{"formula": "monoclinic BaCaH2(NH2)2", "sg": "#6", "xc": "r²SCAN", "calculated band gap Eg [eV]": 3.39}